Calculated properties

| compound | space group | method | result |
|---|---|---|---|
| Gd3Bi5O12 | I-43m, no. 217 | r²SCAN | gap slope with pressure -27.5 meV/GPa; computed gap slope with log volume 1.83 eV; computed least direct gap slope with log volume 1.79 eV; log moment slope with log volume 0.01; hydrostatic bulk modulus 66.5 GPa |
| K3InSe3 | C2/m, no. 12 | HSE06 | computed band gap 2.92 eV |
| Sc4Mg3Ga | P4/mmm, no. 123 | r²SCAN | formation energy -0.20 eV/atom |
| C6H4BClFIO2 | P-1, no. 2 | r2SCAN+rVV10 | electrons per atom (filled shells, F 2p) 5.3; band centre from the valence band top (filled shells, F 2p) -5.55 eV |
| SrCaY2In4 | R-3m, no. 166 | r²SCAN | interband ε2 (0.5 eV) 19; interband ε2 (0.75 eV) 18; interband ε2 (1 eV) 16; interband ε2 (1.25 eV) 19; interband ε2 (1.5 eV) 19; interband ε2 (2 eV) 28 |
| Mn2GaCr3O8 | R-3m, no. 166 | r2SCAN+U | bulk modulus 187 GPa |
| La2Ni | C2/m, no. 12 | r²SCAN | shear modulus 12.1 GPa; Young's modulus 32.3 GPa; Poisson ratio 0.34; density 6.60 g/cm³; hydrostatic bulk modulus 31.7 GPa; universal anisotropy index 0.98 |
| Ba2ZnGa7 | P-4m2, no. 115 | r²SCAN | permittivity at 633 nm (ε1) 2.2; permittivity at 633 nm (ε2) 28 |
| Rb2LiGaAs2 | Ibam, no. 72 | r2SCAN+rVV10 | field gradient Vzz (Rb) -1.91 ×10²¹ V/m²; field gradient's asymmetry (Rb) 0.21; quadrupole coupling size (Rb) 6.17 MHz; highest NQR line (Rb) 3.11 MHz; field gradient Vzz (Li) 0.12 ×10²¹ V/m²; field gradient's asymmetry (Li) 0.47 |
| langbeinite-type Rb2Mn2(SO4)3 | - | r2SCAN+U | mean Bader basin volume (Rb) 25.2 Å³; mean Bader basin volume (Mn) 10.0 Å³; mean Bader basin volume (S) 3.4 Å³; mean Bader basin volume (O) 15.6 Å³ |
| Ag2P2O7 | C2/m, no. 12 | r²SCAN | mean Bader basin volume (Ag) 16.4 Å³; mean Bader basin volume (P) 2.8 Å³; mean Bader basin volume (O) 14.4 Å³ |
| KCeCr2O8 | P-3m1 | r2SCAN+U shifted to the HSE06 gap | computed onset above band gap 0.09 eV; onset of direct absorption at 10 per μm 4.85 eV; direct absorption at 589 nm 2.2 per μm; efficiency of an ideal solar cell 0.5 μm thick by direct absorption 9.6 % |